When Y₃Pt₂AgIn₃ (P6̄2m, hexagonal) is calculated with r²SCAN, the small-sphere absorption in water over the 400–700 nm range is 16 μm²/μm³ and the small-sphere absorption in water over the 700–1350 nm range is 4.6 μm²/μm³. When Ba₈AuZn₂ (C2/m, monoclinic) is calculated with r²SCAN, the formation energy is -0.20 eV/atom. When Nb₂Fe₅SiB₂ (P4/mbm, tetragonal) is calculated with r²SCAN, the small-sphere absorption in water over the 400–700 nm range is 7.8 μm²/μm³ and the small-sphere absorption in water over the 700–1350 nm range is 2.4 μm²/μm³. We ran HSE on Rb₂LiAsS₄ (Fddd, orthorhombic) and found that its calculated E_g^dir is 3.26 eV and its calculated SOC-corrected band gap is 3.25 eV. When SrLaIr2Ge4 (Amm2) is calculated with r²SCAN, the calculated SOC-corrected band gap is 0.00 eV. We ran HSE on LiGaBr₃ (P2₁/m, monoclinic) and found that its calculated electronic band gap is 4.20 eV. We ran r²SCAN on Gd₃ScO₆ (Cmc2₁, orthorhombic) and found that its bulk modulus B_0 is 141 GPa. When C6H5Cl2N (P21/c) is calculated with r2SCAN+rVV10 shifted to the HSE06 gap, the photon energy hν at the 1 per micron onset of direct absorption is 4.54 eV, the calculated absorption edge offset above E_g is 0.08 eV, the photon energy hν at the 10 per micron onset of direct absorption is 4.55 eV, the 589 nm absorption coefficient due to k-conserving transitions is 0.00 per μm and the ideal PCE at 0.5 μm absorber thickness (direct transitions only) is 0.0 %. We ran r²SCAN on BaPdIn₄ (Cmcm, orthorhombic) and found that its mean Bader effective charge Q_B of Ba is 1.15 e, its mean Bader effective charge Q_B of Pd is -0.96 e and its mean Bader effective charge Q_B of In is -0.05 e. We ran r²SCAN on GdPaRu₂ (P4/mmm, tetragonal) and found that its small-sphere absorption in water over the 400–700 nm range is 10 μm²/μm³ and its small-sphere absorption in water over the 700–1350 nm range is 5.6 μm²/μm³. We ran r2SCAN+rVV10 on BaYb₂Se₄ (Pnma, orthorhombic) and found that its modulus of the Yb atomic spin moment with SO coupling is 0.58 μB. We ran r2SCAN+U on FrGaCr₂O₈ (P3̄, trigonal) and found that its formation energy is -1.89 eV/atom. When CaPt2AlSi (I-4m2) is calculated with r²SCAN, the electric field gradient V_zz at Ca is 2.83 ×10²¹ V/m², the Ca quadrupolar asymmetry parameter η_Q is 0.00, the modulus of the calcium nuclear quadrupole coupling e²Qq/h is 2.79 MHz, the maximum calcium nuclear quadrupole resonance (NQR) frequency is 0.599 MHz, the electric field gradient V_zz at Al is -0.46 ×10²¹ V/m² and the Al quadrupolar asymmetry parameter η_Q is 0.00. We ran r²SCAN on Ca₄InGeN₂ (Amm2, orthorhombic) and found that its imaginary part of the dielectric constant due to interband transitions at 0.5 eV is 34, its imaginary part of the dielectric constant due to interband transitions at 0.75 eV is 15, its imaginary part of the dielectric constant due to interband transitions at 1 eV is 9.8, its imaginary part of the dielectric constant due to interband transitions at 1.25 eV is 7.9, its imaginary part of the dielectric constant due to interband transitions at 1.5 eV is 7.1 and its imaginary part of the dielectric constant due to interband transitions at 2 eV is 6.6. We ran r²SCAN on PdAu₂Bi₂ (C2/m, monoclinic) and found that its g(E_F) is 0.45 per eV per atom. When Mg₂InSb₂ (P3̄m1, trigonal) is calculated with r2SCAN+rVV10, the spectral width of the hyperbolic regime is 0.00 eV and the interband ε_2 averaged over 800–2500 nm is 11. We ran HSE on Tl₃PmY₂S₆ (C2/m, monoclinic) (remark: 4f levels left out) and found that its calculated E_g^dir is 2.59 eV, its calculated SOC-corrected band gap is 2.08 eV and its calculated min. direct gap (incl. SOC) is 2.41 eV. We ran r2SCAN+rVV10 on Rb₂HgBrCl₃ (Immm, orthorhombic) and found that its E_hull is 51 meV/atom, its E_coh per atom is 2.70 eV/atom, its volumetric mass density is 3.95 g/cc and its formation energy with SOC is -1.581 eV/atom. We ran r²SCAN on Zr₃C (R3̄m, rhombohedral) and found that its imaginary part of the dielectric constant due to interband transitions at 0.5 eV is 75, its imaginary part of the dielectric constant due to interband transitions at 0.75 eV is 47, its imaginary part of the dielectric constant due to interband transitions at 1 eV is 27, its imaginary part of the dielectric constant due to interband transitions at 1.25 eV is 23, its imaginary part of the dielectric constant due to interband transitions at 1.5 eV is 16 and its imaginary part of the dielectric constant due to interband transitions at 2 eV is 8.8. When Fr₂Cd₂Te₂S (C2/m, monoclinic) is calculated with r2SCAN+rVV10, the m*_DOS (electrons) is 0.23 m_e, the effective density of states in the conduction band at 300 K is 2.8e+18 cm⁻³, the energy offset of the second conduction band from the first is 0.70 eV, the effective mass of a hole (m*_h) is 0.91 m_e, the hole density-of-states effective mass is 1.3 m_e and the valence-band effective DOS at 300 K is 3.7e+19 cm⁻³. We ran r²SCAN on Ti₃Au₂ (I4/mmm, tetragonal) and found that its D(E_F) with spin-orbit interaction is 0.47 per eV per atom. When Rb₂PaU₂S₆ (C2/m, monoclinic) is calculated with r2SCAN+rVV10, the modulus of the Pa atomic spin moment with SO coupling is 0.92 μB, the modulus of the U atomic spin moment with SO coupling is 2.34 μB and the total spin magnetization with SOC is 6.71 μB per formula unit. We ran r2SCAN+rVV10 on Cs2AmBr6 (P-3m1) and found that its formation energy is -1.78 eV/atom. When CaPd₃Sn₂ (C2/m, monoclinic) is calculated with r²SCAN, the formation energy is -0.67 eV/atom.